Compound & Symmetry & Case & Functional & Remark & Result \\
\hline
tetragonal Ti₂N & #136 & antimony dopant on a titanium site (Sb_Ti) & optB86b-vdW on r2SCAN geometries & not checked against measurements; may not be converged with the cell's size & Sb impurity formation energy, referenced to bulk Sb and bulk Ti 4.33 eV \\
pristine Al(111) & - & C atom (in C2H6N; bonded to 3 H and N; one of 2 alike) of reacted Sn(NMe2)4 (split into C6H18N3Sn (on Al) and C2H6N (on Al)), areal coverage of 0.91 per square nanometer & PBEsol ΔSCF on r2SCAN+rVV10 geometries & its lab check passed, but had no case like this; other products may be lower & C 1s core-level binding energy relative to E_F (calibrated against one experimental peak) 285.42 eV \\